{"compound": "amorphous InGaZnO4", "system": "Zn atom (neighbours O at 1.85, 1.92, 2.11 and 2.16 Å; nearest metal Ga at 2.82 Å; 2.77 Å from the defect) at an O vacancy (charge +1; the missing O was bonded to 1 Ga and 3 Zn; nearest metals Ga at 1.6 Å, Zn at 2.0 Å, Zn at 2.7 Å, Zn at 2.8 Å and Ga at 3.6 Å)", "method": "DFT (r2SCAN)", "remark": "not checked against measurements; a learned potential made the glass; the isotropic part lacks core polarization; this form is never the stable one in HSE06", "Fermi contact term a_iso for ⁶⁷Zn [MHz]": -5.2, "principal value of A(⁶⁷Zn) with the smallest magnitude [MHz]": -4.2, "⁶⁷Zn hyperfine principal value (intermediate in magnitude) [MHz]": -5.3, "largest-magnitude principal value of the ⁶⁷Zn hyperfine tensor [MHz]": -6.0}